Relaxed structures from a DFT study of the aqueous equilibrium [Ce(H2O)8]³⁺ + C2H3O3⁻ ⇌ [Ce(C2H3O3)(H2O)7]²⁺ + H2O; ligand, in any protonation state: glycolate

They can include metastable forms and fragments. Learned potentials proposed many of the starting structures.

A dissolved species (2 C, 1 Ce, 19 H and 11 O atoms, charge +2, doublet), relaxed in B3LYP-D4 in a continuum of water:
33
pbc="F F F"
Ce -0.464 -0.073 -0.565
O 2.841 0.176 1.579
C 2.256 -0.292 2.796
C 0.817 -0.735 2.543
O 0.529 -1.149 1.374
O 0 -0.662 3.486
H 2.26 0.502 3.558
H 2.815 -1.159 3.19
O 0.862 1.87 0.548
O 0.386 1.572 -2.421
O 2.08 -0.606 -1.006
O -0.128 -2.553 -1.298
O -1.827 0.569 1.661
O -1.575 -0.531 -2.901
O -2.668 -1.398 -0.15
O -2.209 1.819 -0.943
H -1.378 0.167 2.435
H -2.257 2.155 -1.853
H -1.777 -1.467 -3.057
H 1.125 2.594 -0.039
H 2.53 0.003 -1.61
H -0.719 -3.178 -0.847
H 1.304 1.875 -2.343
H -3.131 -0.915 0.555
H 3.768 0.414 1.74
H -1.864 1.52 1.846
H 0.77 -2.853 -1.085
H 0.314 1.193 -3.312
H -3.125 1.614 -0.695
H 2.47 -0.436 -0.12
H -3.297 -1.459 -0.886
H -2.407 -0.058 -3.065
H 1.699 1.48 0.884

A dissolved species (2 C, 1 Ce, 15 H and 9 O atoms, charge +2, doublet), relaxed in B3LYP-D4 in a continuum of water:
27
pbc="F F F"
Ce -0.263 0.119 0.334
O 0.946 0.535 -1.874
C 1.348 -0.539 -2.721
C 0.726 -1.84 -2.218
O 0.078 -1.781 -1.117
O 0.892 -2.868 -2.896
H 2.444 -0.653 -2.713
H 1.022 -0.362 -3.759
O 1.334 2.126 0.755
O -1.077 1.003 2.63
O -1.508 2.29 -0.32
O -2.652 -0.467 -0.433
O 1.989 -0.816 1.156
O -0.901 -1.886 1.855
H 2.289 -0.538 2.037
H -2.13 2.234 -1.063
H 1.154 2.62 1.571
H -0.93 1.942 2.827
H -3.393 -0.075 0.056
H -1.824 -1.889 2.154
H -2.848 -1.416 -0.482
H -0.776 -2.742 1.415
H 1.46 1.336 -2.06
H -0.783 0.523 3.421
H -0.938 3.051 -0.518
H 2.069 -1.783 1.15
H 2.271 1.877 0.811

A dissolved species (2 C, 1 Ce, 13 H and 8 O atoms, charge +2, doublet), relaxed in B3LYP-D4 in a continuum of water:
24
pbc="F F F"
Ce 0.544 0.06 -0.227
O -1.904 0.273 0.384
C -2.885 -0.63 -0.123
C -2.234 -1.562 -1.141
O -0.973 -1.422 -1.325
O -2.951 -2.392 -1.72
H -3.31 -1.241 0.691
H -3.704 -0.08 -0.613
O 0.577 -1.022 2.062
O 0.4 2.19 1.207
O 2.08 -1.837 -0.972
O 0.443 1.602 -2.242
O 2.991 0.845 0.077
H 1.688 -2.723 -1.035
H -0.093 -0.747 2.709
H 3.704 0.203 0.222
H 0.27 2.056 2.16
H -0.409 1.713 -2.695
H 2.939 -1.959 -0.539
H 0.824 2.493 -2.179
H -2.278 0.846 1.071
H 1.415 -1.057 2.55
H 3.137 1.549 0.73
H -0.272 2.841 0.947

A dissolved species (2 C, 1 Ce, 15 H and 9 O atoms, charge +2, doublet), relaxed in B3LYP-D4 in a continuum of water:
27
pbc="F F F"
Ce -0.022 0.905 0.128
O 0.115 -2.779 -0.568
C -0.752 -2.886 -1.696
C -1.328 -1.537 -2.122
O -1.011 -0.491 -1.462
O -2.086 -1.542 -3.106
H -1.601 -3.551 -1.466
H -0.211 -3.306 -2.559
O 1.935 2.34 -0.684
O -1.93 1.619 1.675
O 1.886 -0.688 -0.495
O 1.277 1.346 2.293
O -1.055 2.971 -0.977
O -0.657 -1.162 1.498
H 2.24 1.228 2.271
H -0.505 3.762 -1.099
H -1.952 2.542 1.973
H 1.418 -1.554 -0.571
H -0.437 -1.897 0.877
H 2.829 1.974 -0.59
H -0.157 -1.334 2.31
H 0.446 -3.663 -0.342
H 0.979 0.894 3.099
H -1.909 3.295 -0.649
H 2.597 -0.82 0.15
H 1.991 3.252 -0.356
H -2.099 1.084 2.467

A dissolved species with 12 outer waters (2 C, 1 Ce, 41 H and 22 O atoms, charge +2, doublet), relaxed in B3LYP-D4 in a continuum of water:
66
pbc="F F F"
Ce -0.432 -0.405 0.107
O -3.797 -2.212 4.633
C -3.774 -1.757 3.292
C -2.362 -1.422 2.827
O -2.24 -0.999 1.637
O -1.425 -1.582 3.646
H -4.185 -2.525 2.614
H -4.393 -0.85 3.178
O 0.658 -0.397 2.416
O 2.054 -0.718 -0.53
O -1.592 -1.99 -1.476
O 0.071 0.855 -2.123
O -2.414 1.167 -0.597
O 0.213 1.986 0.85
O 0.25 -2.821 0.779
H -2.869 -2.191 4.935
H 0.036 -0.926 2.977
H 1.536 -0.834 2.419
H 2.488 0.142 -0.757
H 2.53 -1.047 0.27
H -1.086 -2.824 -1.592
H -1.854 -1.716 -2.397
H 0.249 0.305 -2.927
H 0.854 1.417 -2.027
H -3.088 1.341 0.118
H -1.996 2.028 -0.757
H 0.934 2.104 1.524
H 0.442 2.621 0.137
H 1.113 -2.849 1.22
H 0.324 -3.417 -0.005
O 0.548 -0.762 -4.264
H 1.157 -1.402 -3.816
H 1.042 -0.398 -5.014
O 4.293 1.233 1.523
H 4.066 1.438 0.583
H 5.205 1.532 1.656
O 3.235 -1.258 1.875
H 3.829 -1.977 2.135
H 3.777 -0.432 1.86
O 0.22 -4.08 -1.622
H 0.234 -5.015 -1.872
H 0.956 -3.632 -2.107
O 2.059 -2.391 -2.685
H 2.956 -2.656 -2.937
H 2.157 -1.8 -1.893
O -2.188 -1.255 -3.998
H -1.267 -1.014 -4.232
H -2.656 -0.409 -3.8
O 1.36 3.681 -1.03
H 0.967 3.875 -1.896
H 1.614 4.545 -0.668
O -1.806 2.361 2.765
H -1.741 3.262 3.112
H -1.128 2.308 2.053
O 3.285 1.685 -0.99
H 3.863 1.763 -1.764
H 2.672 2.457 -1.03
O -4.083 1.697 1.438
H -4.626 2.484 1.277
H -3.334 2.008 2.008
O 2.14 2.466 2.694
H 2.302 3.419 2.747
H 2.98 2.081 2.346
O -3.616 0.914 -3.108
H -3.491 1.777 -3.531
H -3.226 1.013 -2.208

A dissolved species with 12 outer waters (2 C, 1 Ce, 41 H and 22 O atoms, charge +2, doublet), relaxed in B3LYP-D4 in a continuum of water:
66
pbc="F F F"
Ce -0.609 0.139 0.017
O -5.397 -2.057 2.759
C -4.982 -1.259 1.667
C -3.466 -1.216 1.536
O -2.983 -0.52 0.587
O -2.785 -1.864 2.369
H -5.395 -1.649 0.72
H -5.345 -0.223 1.782
O -0.861 0.315 2.581
O 1.819 -0.291 0.832
O -1.155 -1.394 -1.957
O 1.059 1.017 -1.828
O -1.935 1.539 -1.723
O -0.294 2.531 0.732
O -0.527 -2.327 0.927
H -4.58 -2.4 3.168
H -1.342 -0.478 2.877
H -0.003 0.336 3.063
H 2.51 -0.136 0.143
H 1.963 -1.222 1.135
H -0.788 -2.305 -1.938
H -0.943 -0.998 -2.826
H 0.687 0.819 -2.715
H 1.966 0.628 -1.787
H -2.902 1.329 -1.671
H -1.862 2.527 -1.761
H 0.12 2.781 1.601
H 0.176 3.069 0.055
H -1.278 -2.329 1.567
H 0.293 -2.564 1.417
O -1.611 4.241 -1.916
H -1.783 4.546 -2.82
H -0.631 4.225 -1.83
O 3.494 -0.027 -1.297
H 3.73 -0.941 -1.618
H 4.307 0.499 -1.328
O 1.736 0.667 3.404
H 1.981 0.362 2.499
H 2.301 0.183 4.023
O -0.658 0.503 -3.907
H -0.837 0.796 -4.812
H -1.271 0.999 -3.313
O -0.185 -3.884 -1.257
H -0.434 -3.479 -0.389
H -0.761 -4.656 -1.37
O 0.935 3.279 3.018
H 1.328 2.418 3.282
H 1.682 3.805 2.652
O 2.03 -2.865 1.665
H 2.295 -3.462 0.922
H 2.496 -3.168 2.458
O 4.038 -2.536 -2.099
H 3.847 -2.679 -3.038
H 3.459 -3.177 -1.617
O 2.45 -4.242 -0.646
H 1.504 -4.227 -0.942
H 2.716 -5.175 -0.649
O -4.489 0.741 -1.286
H -4.069 0.202 -0.57
H -4.814 0.098 -1.933
O 1.021 3.7 -1.407
H 1.191 2.76 -1.667
H 1.884 4.131 -1.317
O 2.951 4.777 1.803
H 3.752 4.251 1.648
H 3.257 5.535 2.326

A dissolved species with 12 outer waters (2 C, 1 Ce, 39 H and 21 O atoms, charge +2, doublet), relaxed in B3LYP-D4 in a continuum of water:
63
pbc="F F F"
Ce -0.342 0.111 -0.764
O -1.063 2.503 -0.599
C -2.181 3.006 -1.311
C -2.808 1.904 -2.161
O -2.241 0.759 -2.127
O -3.82 2.18 -2.832
H -2.95 3.392 -0.619
H -1.881 3.831 -1.979
O 0.226 -0.96 -3.008
O -1.764 -2.046 -0.827
O 1.241 -1.826 0.128
O -1.894 0.026 1.268
O 1.961 1.116 -1.56
O 1.27 1.049 1.084
H 2.02 -1.51 0.611
H 1.193 -0.995 -3.173
H -1.616 -2.517 0.015
H 1.734 0.46 1.718
H 2.482 0.44 -2.055
H -1.787 -0.871 1.637
H -0.504 3.262 -0.248
H -1.5 -2.661 -1.551
H 1.601 -2.445 -0.555
H 2.311 1.131 -0.649
H 1.089 1.871 1.596
H -0.108 -1.883 -3.104
H -1.695 0.633 2.026
O 3.01 -0.972 -2.98
H 3.622 -0.999 -3.731
H 3.004 -1.875 -2.586
O -3.245 2.04 5.239
H -3.052 1.81 6.162
H -4.061 1.555 5.035
O -1.191 1.425 3.495
H -1.915 1.615 4.138
H -0.74 0.601 3.812
O 0.058 -0.942 4.056
H 0.986 -0.789 3.776
H -0.3 -1.532 3.357
O 0.431 4.467 0.273
H 0.651 4.116 1.163
H 1.218 4.317 -0.302
O -0.93 -3.441 -3.023
H -1.607 -3.591 -3.731
H -0.437 -4.271 -2.938
O 2.611 -0.49 2.979
H 3.076 -1.309 2.745
H 3.262 0.036 3.471
O -0.79 -2.575 1.859
H -0.796 -3.501 2.146
H 0.023 -2.461 1.314
O 2.418 -3.388 -1.784
H 3.06 -4.04 -1.46
H 1.829 -3.883 -2.377
O 0.674 3.196 2.724
H -0.044 2.631 3.118
H 1.328 3.332 3.426
O -2.814 -3.674 -4.968
H -2.518 -4.151 -5.76
H -3.619 -4.141 -4.689
O 2.319 3.91 -1.66
H 2.247 2.935 -1.748
H 3.261 4.079 -1.506

A dissolved species with 12 outer waters (2 C, 1 Ce, 39 H and 21 O atoms, charge +2, doublet), relaxed in B3LYP-D4 in a continuum of water:
63
pbc="F F F"
Ce -0.691 -0.157 -0.469
O -1.577 2.228 -0.087
C -2.677 2.738 -0.817
C -3.271 1.662 -1.718
O -2.663 0.531 -1.747
O -4.288 1.933 -2.377
H -3.47 3.103 -0.141
H -2.368 3.58 -1.459
O -0.223 -1.435 -2.717
O -1.177 -2.677 0.004
O 1.606 -1.355 -0.118
O -2.455 -0.362 1.374
O 0.605 1.466 -1.961
O 0.523 0.873 1.574
H 2.393 -0.89 -0.486
H 0.597 -1.053 -3.103
H -1.233 -2.749 0.984
H 0.868 0.141 2.14
H 1.152 0.981 -2.618
H -2.12 -1 2.044
H -0.965 2.963 0.171
H -0.402 -3.23 -0.246
H 1.617 -2.284 -0.447
H 1.252 1.889 -1.347
H 0.115 1.542 2.176
H -0.964 -1.219 -3.339
H -2.706 0.455 1.86
O 1.164 -3.96 -0.771
H 0.972 -4.179 -1.718
H 1.563 -4.747 -0.372
O 2.253 2.376 0.065
H 1.812 3.238 0.202
H 1.747 1.782 0.671
O -3.172 1.979 2.717
H -3.748 1.848 3.486
H -3.672 2.566 2.125
O -1.156 -2.352 2.759
H -0.202 -2.109 2.861
H -1.372 -2.959 3.482
O 2.172 -0.253 -3.462
H 2.867 -0.153 -2.771
H 2.589 -0.048 -4.312
O 3.649 -1.85 4.178
H 4.319 -1.16 4.047
H 4.117 -2.68 3.992
O 3.621 0.208 -1.168
H 3.363 1.082 -0.808
H 4.559 0.094 -0.955
O -2.514 -0.883 -4.057
H -2.736 -0.324 -3.271
H -2.482 -0.269 -4.806
O 1.405 -1.464 2.628
H 1.646 -1.576 1.68
H 2.223 -1.615 3.157
O -0.594 2.845 3.082
H -1.554 2.613 3.065
H -0.356 2.962 4.014
O 0.409 -4.063 -3.362
H -0.393 -4.586 -3.512
H 0.089 -3.143 -3.199
O 0.135 4.148 0.785
H -0.06 3.89 1.716
H -0.145 5.073 0.702

A dissolved species with 12 outer waters (2 C, 1 Ce, 43 H and 23 O atoms, charge +2, doublet), relaxed in B3LYP-D4 in a continuum of water:
69
pbc="F F F"
Ce -0.199 -0.377 1.45
O 3.417 0.376 2.503
C 3.401 -0.118 3.834
C 2.02 -0.603 4.279
O 1.036 -0.49 3.479
O 1.944 -1.082 5.427
H 3.715 0.666 4.543
H 4.099 -0.966 3.942
O 1.293 1.718 1.423
O 0.682 0.922 -2.333
O 2.137 -1.19 0.729
O -0.407 -2.878 2.082
O -1.405 1.456 2.85
O -0.662 -1.701 -0.779
O -2.704 -1.011 1.651
O -1.152 1.282 -0.286
H -0.92 2.294 2.791
H -0.603 1.123 -1.089
H -1.627 -1.897 -0.851
H 1.544 2.171 0.587
H 2.379 -1.069 -0.221
H -1.165 -3.328 1.68
H 1.149 1.722 -1.998
H -3.254 -0.206 1.787
H 4.321 0.725 2.294
H -2.307 1.64 2.501
H 0.392 -3.382 1.789
H 1.32 0.176 -2.248
H -2.096 1.107 -0.541
H 2.759 -0.658 1.285
H -3 -1.369 0.795
H -0.48 -1.102 -1.52
H 2.127 1.4 1.839
O -2.869 -1.602 -3.745
H -2.389 -2.361 -4.11
H -2.272 -0.827 -3.88
O 2.434 -1.193 -1.98
H 3.288 -1.219 -2.438
H 2.079 -2.118 -1.996
O 1.182 -3.611 -1.632
H 1.563 -3.916 -0.783
H 0.411 -3.074 -1.344
O -3.692 1.938 -3.409
H -2.82 1.578 -3.699
H -3.586 2.901 -3.41
O -0.778 4.009 -0.188
H -1.365 4.423 -0.839
H -1.03 3.053 -0.182
O -3.755 0.9 -0.898
H -3.822 1.286 -1.808
H -3.814 -0.073 -0.996
O -3.38 -1.892 -1.128
H -3.958 -2.657 -0.982
H -3.244 -1.836 -2.115
O 1.666 3.098 -0.972
H 0.849 3.625 -0.785
H 2.375 3.737 -1.14
O -1.352 0.67 -4.097
H -0.571 0.799 -3.501
H -1.023 0.8 -4.999
O 1.943 -3.861 1.093
H 2.208 -2.909 1.034
H 2.623 -4.305 1.621
O 5.892 1.313 1.967
H 6.211 1.057 1.086
H 5.939 2.282 1.971
O -3.91 1.482 1.743
H -4.779 1.709 2.104
H -4.005 1.442 0.761

A dissolved species with 12 outer waters (2 C, 1 Ce, 43 H and 23 O atoms, charge +2, doublet), relaxed in B3LYP-D4 in a continuum of water:
69
pbc="F F F"
Ce 0.158 -0.381 -0.179
O 3.324 -0.237 2.252
C 2.626 -0.68 3.413
C 1.231 -1.166 3.036
O 1.014 -1.494 1.832
O 0.378 -1.217 3.956
H 2.531 0.136 4.146
H 3.156 -1.52 3.895
O 1.681 1.565 0.906
O 1.121 1.101 -2.062
O 2.792 -0.917 -0.414
O 0.428 -2.89 -0.859
O -1.108 0.532 1.912
O -0.988 -1.105 -2.519
O -2.088 -1.707 0.231
O -1.558 1.409 -0.744
H -0.914 0.025 2.719
H -1.666 1.828 -1.626
H -0.76 -2.049 -2.486
H 2.222 2.191 0.374
H 3.284 -0.215 -0.896
H 0.016 -3.491 -0.205
H 2.103 1.094 -2.141
H -2.673 -1.431 0.974
H 4.231 0.006 2.493
H -0.877 1.467 2.124
H 1.344 -3.224 -1.011
H 0.759 0.96 -2.973
H -2.465 1.26 -0.393
H 3.056 -0.827 0.528
H -2.665 -1.645 -0.561
H -1.967 -1.061 -2.433
H 2.331 1.061 1.445
O 0.615 3.777 -1.715
H 0.748 2.799 -1.782
H 0.101 3.899 -0.901
O -3.677 -0.949 -1.921
H -4.436 -1.467 -2.228
H -4.026 -0.282 -1.286
O -1.911 -2.652 3.559
H -1.686 -3.266 2.831
H -1.082 -2.125 3.693
O 3.85 1.174 -1.852
H 4.48 1.222 -2.586
H 3.818 2.068 -1.438
O -0.203 0.729 -4.422
H -0.568 -0.044 -3.939
H -0.802 1.466 -4.173
O -1.634 2.788 -3.183
H -0.945 3.404 -2.858
H -2.385 3.342 -3.446
O -0.125 3.059 2.308
H 0.621 2.65 1.805
H -0.522 3.698 1.697
O -4.1 0.797 0.185
H -4.038 0.265 1.005
H -4.786 1.462 0.347
O -1.221 -4.096 1.125
H -1.689 -3.316 0.735
H -1.748 -4.87 0.878
O 3.071 -3.446 -1.344
H 3.52 -4.012 -0.698
H 3.157 -2.527 -0.989
O 3.127 3.45 -0.559
H 2.334 3.829 -1.002
H 3.567 4.182 -0.102
O -3.781 -1.103 2.341
H -3.129 -1.625 2.884
H -4.572 -1.662 2.297

A dissolved species with 12 outer waters (2 C, 1 Ce, 43 H and 23 O atoms, charge +2, doublet), relaxed in B3LYP-D4 in a continuum of water:
69
pbc="F F F"
Ce 0.002 -0.644 -0.042
O -3.601 -1.089 1.56
C -3.792 -2.475 1.313
C -2.542 -3.129 0.723
O -1.515 -2.406 0.529
O -2.612 -4.349 0.472
H -4.039 -3.007 2.247
H -4.622 -2.634 0.604
O 1.267 -2.856 -0.535
O 1.972 -1.064 1.722
O -2.427 0.355 -0.418
O 2.264 0.023 -1.216
O 0.695 1.64 1.139
O -0.143 1.513 -1.754
O -0.607 -1.663 -2.303
O -1.16 -0.219 2.33
H -4.404 -0.715 2.007
H 1.891 -3.105 0.161
H 1.773 -2.946 -1.384
H 1.597 -1.083 2.643
H 2.44 -0.214 1.675
H -2.981 -0.138 0.235
H -2.364 1.275 -0.076
H 2.514 0.946 -1.052
H 3.095 -0.512 -1.136
H 1.031 1.695 2.065
H 1.314 2.162 0.585
H 0.675 2.042 -1.63
H -0.848 2.101 -1.439
H -1.43 -1.256 -2.666
H 0.107 -1.425 -2.937
H -1.266 0.732 2.487
H -2.075 -0.567 2.184
O -2.844 -0.254 -3.112
H -2.283 0.339 -3.651
H -2.81 0.111 -2.2
O 1.499 -0.646 -3.842
H 1.786 -0.224 -3.002
H 0.877 -0.01 -4.255
O 2.768 -3.006 -2.815
H 2.341 -2.327 -3.371
H 3.497 -2.527 -2.36
O 4.159 -2.711 1.314
H 4.846 -2.599 1.988
H 3.406 -2.144 1.603
O 1.589 1.819 3.758
H 1.155 2.531 4.254
H 2.539 2.005 3.836
O 1.949 3.09 -0.863
H 2.803 3.417 -1.182
H 1.336 3.87 -0.835
O 4.453 -1.57 -1.127
H 4.477 -1.999 -0.231
H 5.333 -1.193 -1.275
O -1.651 2.893 0.485
H -2.174 3.249 1.219
H -0.85 2.478 0.891
O -0.661 1.106 -4.396
H -0.455 1.381 -3.469
H -0.658 1.921 -4.92
O -0.092 4.869 -0.772
H -0.726 4.269 -0.316
H -0.026 5.651 -0.203
O 0.797 -0.861 4.158
H -0.048 -0.757 3.666
H 1.109 0.066 4.242
O -5.796 -0.112 2.787
H -6.252 0.571 2.27
H -5.597 0.316 3.635
